At the transition-state theory on r2SCAN+rVV10 level, the reaction Hf(NMe2)4 → C8H23HfN4* + H* (by C-H scission; Hf(NMe2)4 = tetrakis(dimethylamido)hafnium) at a full inhibitor layer of butanethiol (bound by BuSH → C4H9S* + ½ H2; 6.1 per nm²), less one molecule per cell, on clean W(110) (A = 1.48 nm², P = 10 Pa) (remark: not checked against measurements; a higher saddle may lie on the way; an unconfirmed saddle; the reference layer relaxed to a lower form; with estimated vibrations) shows an Arrhenius activation energy of the surface reaction starting from the adsorbed state at 250 °C of 2.68 eV, a log₁₀ of the Arrhenius prefactor for the surface reaction starting from the adsorbed state, in s⁻¹, at 250 °C of 8.5, a log k (base 10, k in s⁻¹) for the surface reaction from the adsorbed state at 250 °C of -17.3 and a log10 of the reactive sticking probability at 250 °C of -31.1.
At the transition-state theory on rev-vdW-DF2//r2SCAN+rVV10 level, the reaction CHO2* + H2 → HCOOH + H* at a full inhibitor layer of HCOOH (bound by HCOOH → CHO2* + ½ H2; 5.6 per nm²) on clean (100) surface of TiN (A = 1.78 nm², P = 10 Pa) (remark: r2SCAN+rVV10 missed its lab check on layers' densities and losses; a higher saddle may lie on the way) shows an Arrhenius activation energy of the surface reaction starting from the adsorbed state at 250 °C of 1.98 eV, a log k (base 10, k in s⁻¹) for the surface reaction from the adsorbed state at 250 °C of -8.6, a log10 of the rate constant of the reverse reaction in s⁻¹ at 250 °C of 10.5 and a log10 of the reactive sticking probability at 250 °C of -23.9.
At the transition-state theory on optB88-vdW//r2SCAN+rVV10 level, the reaction Ru(CO)3(dmbd·H)* + H2 → RuH(CO)3* + dmbd·H2 on amorphous WO3 with 4.1 OH per nm² (a model of tungsten's native oxide), carrying the product of O-H* + Ru(dmbd)(CO)3 → O-Ru(CO)3(dmbd·H)* (A = 1.46 nm², P = 10 Pa) (remark: not checked against measurements; a higher saddle may lie on the way; one patch of a glass that a learned potential made) shows an Arrhenius activation energy of the surface reaction starting from the adsorbed state at 250 °C of 1.19 eV, a log k (base 10, k in s⁻¹) for the surface reaction from the adsorbed state at 250 °C of 0.7, a log10 of the rate constant of the reverse reaction in s⁻¹ at 250 °C of 6.6 and a log10 of the reactive sticking probability at 250 °C of -11.8.
At the transition-state theory on r2SCAN+rVV10 level, the reaction [C8H17O3P]H* + RuO4 → [C8H17O3P]ORuO2(OH)* at a full inhibitor layer of octylphosphonic acid (bound by OctPO3H2 → PC8H18O3* + ½ H2; 5.4 per nm²) on bare Cu(111) (1.48 nm² cell, gas at 10 Pa) (remark: not checked against measurements; with estimated vibrations) shows an Arrhenius activation energy of the surface reaction starting from the adsorbed state at 250 °C of 1.02 eV, a log₁₀ of the Arrhenius prefactor for the surface reaction starting from the adsorbed state, in s⁻¹, at 250 °C of 11.6, a log k (base 10, k in s⁻¹) for the surface reaction from the adsorbed state at 250 °C of 1.7, a log10 of the rate constant of the reverse reaction in s⁻¹ at 250 °C of -5.0 and a log10 of the reactive sticking probability at 250 °C of -10.0.
According to transition-state theory on r2SCAN+rVV10, the reaction Cl* + Si3H8 → H* + SiH(SiH3)2Cl on Cl-terminated Si$_{0.5}$Ge$_{0.5}$(100)-(2×1) (one Cl per dimer atom) (A = 1.22 nm², P = 10 Pa) (remark: this method missed its lab check on sticking probabilities; one random arrangement of the alloy) has an Arrhenius activation energy of the surface reaction starting from the adsorbed state at 250 °C of 1.40 eV, a log₁₀ of the Arrhenius prefactor for the surface reaction starting from the adsorbed state, in s⁻¹, at 250 °C of 10.8, a log k (base 10, k in s⁻¹) for the surface reaction from the adsorbed state at 250 °C of -2.7, a log10 of the rate constant of the reverse reaction in s⁻¹ at 250 °C of -4.4 and a log10 of the reactive sticking probability at 250 °C of -16.9.
At the transition-state theory on rev-vdW-DF2//r2SCAN+rVV10 level, the reaction MoO2Cl2 → MoO2Cl* + Cl* at a full inhibitor layer of butylphosphonic acid (bound by BuPO3H2 → PC4H10O3* + ½ H2; 4.8 per nm²), less one molecule per cell, on clean Pt(111) (A = 1.67 nm², P = 10 Pa) (remark: not checked against measurements; an unconfirmed saddle; the reference layer relaxed to a lower form; with estimated vibrations) shows an Arrhenius activation energy of the surface reaction starting from the adsorbed state at 400 °C of 0.81 eV, a log k (base 10, k in s⁻¹) for the surface reaction from the adsorbed state at 400 °C of 7.2, a log10 of the rate constant of the reverse reaction in s⁻¹ at 400 °C of 10.1 and a log10(r$_{fwd}$ / s⁻¹) per site at 400 °C, reverse reaction neglected of 3.9.
At the transition-state theory on optB88-vdW//r2SCAN+rVV10 level, the reaction Ru(tmm)(CO)3 → C7H5O3Ru* + H* (by C-H scission; Ru(tmm)(CO)3 = tricarbonyl(trimethylenemethane)ruthenium) at a full inhibitor layer of benzenethiol (bound by PhSH → C6H5S* + ½ H2; 1.9 per nm²) on clean Ru(0001) (A = 1.57 nm², P = 10 Pa) (remark: not checked against measurements; the inhibitors move aside, over an unknown barrier; the top may be a constrained point on the way into the layer; with estimated vibrations) shows an Arrhenius activation energy of the surface reaction starting from the adsorbed state at 250 °C of 1.17 eV, a log k (base 10, k in s⁻¹) for the surface reaction from the adsorbed state at 250 °C of 1.2, a log10 of the rate constant of the reverse reaction in s⁻¹ at 250 °C of 4.7 and a log10 of the reactive sticking probability at 250 °C of -10.9.
At the transition-state theory on r2SCAN+rVV10 level, the reaction CHO2* + H2 → HCOOH + H* at a full inhibitor layer of HCOOH (bound by HCOOH → CHO2* + ½ H2; 7.2 per nm²) on clean Mo(110) (A = 1.54 nm², P = 10 Pa) (remark: this method missed its lab check on layers' densities and losses; a lower path may exist; the saddle may be that of another motion) shows an Arrhenius activation energy of the surface reaction starting from the adsorbed state at 250 °C of 1.50 eV, a log₁₀ of the Arrhenius prefactor for the surface reaction starting from the adsorbed state, in s⁻¹, at 250 °C of 11.3, a log k (base 10, k in s⁻¹) for the surface reaction from the adsorbed state at 250 °C of -3.1, a log10 of the rate constant of the reverse reaction in s⁻¹ at 250 °C of 4.5 and a log10 of the reactive sticking probability at 250 °C of -16.2.
At the transition-state theory on HSE06-D3(BJ)//r2SCAN+rVV10 level, the reaction Ru(tmm)(CO)3 → Ru(tmm)(CO)2* + CO (Ru(tmm)(CO)3 = tricarbonyl(trimethylenemethane)ruthenium) on low-cristobalite SiO$_{2}$(101) carrying 4.9 surface-bound NH$_{2}$ species per nm² (A = 1.63 nm², P = 10 Pa) (remark: r2SCAN+rVV10 missed its lab check on sticking probabilities; a lower path may exist; the slab has a lower form; the surface is metastable, as it has a lower form) shows an Arrhenius activation energy of the surface reaction starting from the adsorbed state at 250 °C of 1.62 eV, a log k (base 10, k in s⁻¹) for the surface reaction from the adsorbed state at 250 °C of -2.5, a log10 of the rate constant of the reverse reaction in s⁻¹ at 250 °C of 4.9 and a log10 of the reactive sticking probability at 250 °C of -14.7.
According to transition-state theory on HSE06-D3(BJ)//r2SCAN+rVV10, the reaction Cl* + HfCp(NMe2)3 → NMe2* + Hf(C5H5)Cl(NMe2)2 (HfCp(NMe2)3 = (cyclopentadienyl)tris(dimethylamido)hafnium) on chlorinated m-HfO$_{2}$($\bar{1}$11) (2.3 terminal Cl/nm², 6.9 bridging Cl/nm²) (A = 1.31 nm², P = 10 Pa) (remark: r2SCAN+rVV10 missed its lab check on sticking probabilities; includes the strain of a crowded layer) has an Arrhenius activation energy of the surface reaction starting from the adsorbed state at 250 °C of 2.06 eV, a log k (base 10, k in s⁻¹) for the surface reaction from the adsorbed state at 250 °C of -8.9, a log10 of the rate constant of the reverse reaction in s⁻¹ at 250 °C of -7.7 and a log10 of the reactive sticking probability at 250 °C of -20.0.
According to transition-state theory on rev-vdW-DF2//r2SCAN+rVV10, the reaction Ru(tmm)(CO)3 → C7H5O3Ru* + H* (by C-H scission; Ru(tmm)(CO)3 = tricarbonyl(trimethylenemethane)ruthenium) at a full inhibitor layer of aniline (bound by aniline → C6H6N* + ½ H2; 3.0 per nm²), less one molecule per cell, on bare Rh(111) (0.99 nm² cell, gas at 10 Pa) (remark: not checked against measurements; its electronic state is in doubt; r2SCAN+rVV10's magnetism here may be an artefact; with estimated vibrations) has an Arrhenius activation energy of the surface reaction starting from the adsorbed state at 250 °C of 0.54 eV, a log k (base 10, k in s⁻¹) for the surface reaction from the adsorbed state at 250 °C of 6.2, a log10 of the rate constant of the reverse reaction in s⁻¹ at 250 °C of 6.6 and a log10 of the reactive sticking probability at 250 °C of -6.3.
At the transition-state theory on HSE06-D3(BJ)//r2SCAN+rVV10 level, the reaction O-H* + MoCl5 → O-MoCl4* + HCl at a full inhibitor layer of bis(dimethylamino)dimethylsilane (bound by SiMe2(NMe2)2 + H* → SiC4H12N* + C2H7N; 2.0 per nm²), less one molecule per cell, on amorphous MoO3 with 4.1 OH per nm² (a model of molybdenum's native oxide) (1.46 nm² cell, gas at 10 Pa) (remark: not checked against measurements; from a constrained structure, not a true saddle; one patch of a glass that a learned potential made; the reference layer relaxed to a lower form; the top may be a constrained point on the way into the layer; with estimated vibrations) shows an Arrhenius activation energy of the surface reaction starting from the adsorbed state at 400 °C of 0.51 eV, a log k (base 10, k in s⁻¹) for the surface reaction from the adsorbed state at 400 °C of 9.4, a log10 of the rate constant of the reverse reaction in s⁻¹ at 400 °C of 8.6 and a log10 of the reactive sticking probability at 400 °C of 0.0.
According to transition-state theory on rev-vdW-DF2//r2SCAN+rVV10, the reaction HfCl4 → HfCl3* + Cl* at a full inhibitor layer of (dimethylamino)trimethylsilane (bound by SiMe3(NMe2) → SiC5H14N* + ½ H2; 1.9 per nm²), less one molecule per cell, on bare cubic TaN(100), distorted (1.54 nm² cell, gas at 10 Pa) (remark: not checked against measurements; its electronic state is in doubt; the ideal slab's distortion is peculiar to this cell; with estimated vibrations) has an Arrhenius activation energy of the surface reaction starting from the adsorbed state at 250 °C of 0.63 eV, a log k (base 10, k in s⁻¹) for the surface reaction from the adsorbed state at 250 °C of 7.1, a log10 of the rate constant of the reverse reaction in s⁻¹ at 250 °C of 7.0 and a log10(r$_{fwd}$ / s⁻¹) per site at 250 °C, reverse reaction neglected of 4.1.
At the transition-state theory on optB88-vdW//r2SCAN+rVV10 level, the reaction Si-H* + MoCl5 → Si-Cl* + MoHCl4 on β-Si3N4(0001) with 6.0 Si-H and 6.0 NH per nm² (1.50 nm² cell, gas at 10 Pa) (remark: r2SCAN+rVV10 missed its lab check on sticking probabilities; includes a rearrangement of the surface; the adsorbed molecule has a nearly broken bond; with estimated vibrations) shows an Arrhenius activation energy of the surface reaction starting from the adsorbed state at 250 °C of 0.72 eV and a log k (base 10, k in s⁻¹) for the surface reaction from the adsorbed state at 250 °C of 5.2.
According to transition-state theory on r2SCAN+rVV10, the reaction Hf(NMe2)4 → C8H23HfN4* + H* (by C-H scission; Hf(NMe2)4 = tetrakis(dimethylamido)hafnium) at a full inhibitor layer of aniline (bound by aniline → aniline*; 1.3 per nm²) on bare Ir(111) (1.59 nm² cell, gas at 10 Pa) (remark: not checked against measurements; an unconfirmed saddle; with estimated vibrations) has an Arrhenius activation energy of the surface reaction starting from the adsorbed state at 250 °C of 0.45 eV, a log₁₀ of the Arrhenius prefactor for the surface reaction starting from the adsorbed state, in s⁻¹, at 250 °C of 7.7, a log k (base 10, k in s⁻¹) for the surface reaction from the adsorbed state at 250 °C of 3.3, a log10 of the rate constant of the reverse reaction in s⁻¹ at 250 °C of 4.5 and a log10 of the reactive sticking probability at 250 °C of -3.8.
According to transition-state theory on rev-vdW-DF2//r2SCAN+rVV10, the reaction O-H* + MoO2Cl2 → O-MoO2Cl* + HCl at a full inhibitor layer of (dimethylamino)dimethyl(3,3,3-trifluoropropyl)silane (bound by SiMe2(C2H4CF3)(NMe2) + H* → SiC5H10F3* + C2H7N; 1.8 per nm²), less one molecule per cell, on OH-terminated amorphous Al$_{2}$O$_{3}$ (7.2 OH nm⁻²) (A = 1.11 nm², P = 10 Pa) (remark: not checked against measurements; one patch of a glass that a learned potential made; the slab has a lower form; with estimated vibrations) has an Arrhenius activation energy of the surface reaction starting from the adsorbed state at 400 °C of 0.80 eV, a log k (base 10, k in s⁻¹) for the surface reaction from the adsorbed state at 400 °C of 7.2, a log10 of the rate constant of the reverse reaction in s⁻¹ at 400 °C of 11.0 and a log10 of the reactive sticking probability at 400 °C of -0.7.
According to transition-state theory on HSE06-D3(BJ)//r2SCAN+rVV10, the reaction MoH2(PhEt)* + H2 → MoH3(PhEt·H)* on Si(100)-(2×1), with one H on each dimer atom, carrying the product of Mo(PhEt)2 → Mo(PhEt)* + PhEt (with further changes of bonds) (1.18 nm² cell, gas at 10 Pa) (remark: not checked against measurements; a lower path may exist; the precursor's own reaction is doubtful) has an Arrhenius activation energy of the surface reaction starting from the adsorbed state at 250 °C of 1.48 eV, a log k (base 10, k in s⁻¹) for the surface reaction from the adsorbed state at 250 °C of -3.7, a log10 of the rate constant of the reverse reaction in s⁻¹ at 250 °C of 3.2 and a log10(r$_{fwd}$ / s⁻¹) per site at 250 °C, reverse reaction neglected of -11.7.
According to transition-state theory on rev-vdW-DF2//r2SCAN+rVV10, the reaction [C4H9S]* + Hf(NMe2)4 → NMe2* + [C4H9S]Hf(NMe2)3 (Hf(NMe2)4 = tetrakis(dimethylamido)hafnium) at a full inhibitor layer of butanethiol (bound by BuSH → C4H9S* + ½ H2; 6.5 per nm²), less one molecule per cell, on clean (110) surface of NiAl (A = 0.92 nm², P = 10 Pa) (remark: not checked against measurements; a lower path may exist; a surface atom is drawn up, over an unknown barrier; an inhibitor lifts off the surface, over an unknown barrier; from a constrained structure, not a true saddle; the reference layer relaxed to a lower form; with estimated vibrations) has an Arrhenius activation energy of the surface reaction starting from the adsorbed state at 250 °C of 2.99 eV, a log k (base 10, k in s⁻¹) for the surface reaction from the adsorbed state at 250 °C of -20.2 and a log10 of the reactive sticking probability at 250 °C of -33.3.
At the transition-state theory on ωB97M-V//r2SCAN+rVV10 level, the reaction Ru(tmm)(CO)3 → RuC7H6O3* (in which the surface's O-H bond parts; Ru(tmm)(CO)3 = tricarbonyl(trimethylenemethane)ruthenium) at a full inhibitor layer of (dimethylamino)trimethylsilane (bound by SiMe3(NMe2) + H* → SiC3H9* + C2H7N; 2.8 per nm²), less one molecule per cell, on wurtzite ZnO(0001) surface hydroxylated with 5.6 OH/nm² at bridging sites (A = 1.44 nm², P = 10 Pa) (remark: not checked against measurements; the polar slab has an unscreened field; with estimated vibrations) shows an Arrhenius activation energy of the surface reaction starting from the adsorbed state at 250 °C of 0.86 eV, a log k (base 10, k in s⁻¹) for the surface reaction from the adsorbed state at 250 °C of 3.7 and a log10(r$_{fwd}$ / s⁻¹) per site at 250 °C, reverse reaction neglected of -2.1.
According to transition-state theory on HSE06-D3(BJ)//r2SCAN+rVV10, the reaction Ru(tmm)(CO)3 → C7H5O3Ru* + H* (by C-H scission, and then H2O leaves to the gas; Ru(tmm)(CO)3 = tricarbonyl(trimethylenemethane)ruthenium) at a full inhibitor layer of (dimethylamino)trimethylsilane (bound by SiMe3(NMe2) + H* → SiC3H9* + C2H7N; 2.8 per nm²) on wurtzite CoO(0001) with 5.7 bridging OH per nm² (a model of native cobalt oxide) (A = 1.40 nm², P = 10 Pa) (remark: not checked against measurements; an unconfirmed saddle; with estimated vibrations) has an Arrhenius activation energy of the surface reaction starting from the adsorbed state at 250 °C of 2.97 eV, a log k (base 10, k in s⁻¹) for the surface reaction from the adsorbed state at 250 °C of -15.7, a log10 of the rate constant of the reverse reaction in s⁻¹ at 250 °C of 10.6 and a log10 of the reactive sticking probability at 250 °C of -34.9.